Cu6Zn3Sn3Se4S8 (Cm), Zn vacancy, site 2a at 0.51 0 0.51
functional: r2SCAN with HSE06 band edges
remark: further charges may be stable
number of unpaired electrons per defect of charge -1: 1
number of unpaired electrons per defect of charge -2: 0.00

LaInS3 (Pnma), La on In's site
functional: r2SCAN with HSE06 band edges
(+/0) defect level above the top of the valence band: 0.26 eV
(+/0) defect level below the bottom of the conduction band: 1.54 eV